Calculated properties

Formula; Space group; Theory; Largest atomic moment [μB]; Magnetisation [T]; Lead of parallel spins over the best other order [meV per magnetic atom]
CsTiO2; I-42d; r2SCAN+U; 0.59; 0.00; -5